DFT results

Compound & System & Functional & Remark & Result \\
\hline
amorphous Si$_{3}$N$_{4}$ surface terminated with 4.3 NH$_{2}$ and 4.3 NH per nm² & etch step (*N)2(*NH)Si(NH2) + HF(g) + HF(g) → (*N)2SiF(NH2)···*NH2 + HF(g) (HF adding across the Si-N back bond (to *NH), with a second HF as the proton's relay), at the Si that starts bonded to N at 1.71, N at 1.71, N at 1.81 and N at 1.85 Å, 1.16 nm² cell & r2SCAN+rVV10 & one patch of a glass that a learned potential made; one site of one small amorphous model; the surface is metastable, as it has a lower form & vacuum-aligned HOMO level of the starting slab -4.52 eV; lowest unoccupied level of the slab relative to the vacuum level before reaction -0.78 eV \\
methylated amorphous SiO$_{2}$ with 2.8 × 10¹⁴ Si-CH$_{3}$/cm² and 1.4 × 10¹⁴ OH/cm² (SiOCH model) & full inhibitor layer of methanesulfonic acid (bound by MeSO3H + OH* → CH3SO3* + H2O), 1.45 nm² cell, 0.7 molecules per nm² & r2SCAN+rVV10 & another form might fill its gaps; one patch of a glass that a learned potential made; the slab may have a lower form & HOMO level of the slab relative to vacuum -7.73 eV; vacuum-referenced conduction band minimum (CBM) of the slab -1.33 eV \\
(110)-oriented silicon in which every top surface atom carries one H atom & etch step (*Si)(*SiH)2SiF + HF(g) + H2O(g) → (*SiH)2SiF2 + *SiH + H2O(g) (HF breaking the Si-Si back bond, with H2O as the proton's relay), 1.25 nm² cell & r2SCAN+rVV10 & its k-points omit Γ, so the gap may be too wide & vacuum-aligned HOMO level of the starting slab -5.45 eV; lowest unoccupied level of the slab relative to the vacuum level before reaction -3.37 eV; E$_{HOMO}$ of the reacted slab (E$_{vac}$ = 0, any gas product removed) -5.69 eV; E$_{LUMO}$ of the reacted slab (E$_{vac}$ = 0, any gas product removed) -3.58 eV \\
amorphous HfO2 with 6.7 F per nm² & full inhibitor layer of aniline (bound by aniline → aniline*), 1.19 nm² cell, 3.3 molecules per nm² & r2SCAN+rVV10 & one patch of a glass that a learned potential made; the slab has a lower form & HOMO level of the slab relative to vacuum -5.29 eV; vacuum-referenced conduction band minimum (CBM) of the slab -1.52 eV \\